Calculated properties

r2SCAN+rVV10 predicts that GaSiAsS (P3m1) has a closest Ga–S contact distance of 2.34 Å and a closest Si–As contact distance of 2.37 Å. r2SCAN with spin–orbit coupling predicts that RbIrPbH6 (P3m1) has a VB spin splitting of 160 meV, a spin-splitting energy ΔE (CB) of 74 meV and a spin-splitting parameter α of the conduction band of 0.58 eV Å. r2SCAN+rVV10 predicts that NaTlZnCl4 (P2_1/m) has a hole eff. mass (c direction) of 0.67 m_e, a hole effective mass perpendicular to the bc plane of 1.7 m_e and a hole effective mass along the b axis of 2.5 m_e. r2SCAN+rVV10 predicts that C13H15NO3 (P-1) has an electron DOS effective mass of 13 m_e, an effective density of states in the conduction band at 300 K of 1.2e+21 per cm³, an energy distance from the lowest conduction band to the next of 0.08 eV, an effective mass (holes) of 7.1 m_e, a mh* (DOS) of 5.9 m_e and an effective density of states for holes at T = 300 K of 3.6e+20 per cm³. r2SCAN gives Sc5Zn3 (P4/mmm) a resistivity–mean free path product along the worst axis of 151 ×10⁻¹⁶ Ω m². r2SCAN predicts that RbMoO2(AsO4) (Fddd) has an As 4p orbital occupancy per atom of 1.2, a mean energy of the filled arsenic 4p states measured from the valence band edge of -4.54 eV, an O 2p orbital occupancy per atom of 4.8 and a mean energy of the filled oxygen 2p states measured from the valence band edge of -2.12 eV. r2SCAN predicts that MgZrRhCu (F-43m) has an absorption cross section per particle volume (C_abs/V) for a small sphere immersed in water, 400 to 700 nm of 13 μm²/μm³ and an absorption cross section per particle volume (C_abs/V) for a small sphere immersed in water, 700 to 1350 nm of 9.3 μm²/μm³. r2SCAN+U gives Ba2Zn2Ga2Cr7Sn2O22 (P-3m1) a Ga 4p orbital occupancy per atom of 0.8, an occupied Ga 4p band centre relative to EF of -4.38 eV, a Cr 3d orbital occupancy per atom of 4.1, an occupied Cr 3d band centre relative to EF of -2.63 eV, a Sn 5s orbital occupancy per atom of 0.6 and an occupied Sn 5s band centre relative to EF of -7.43 eV.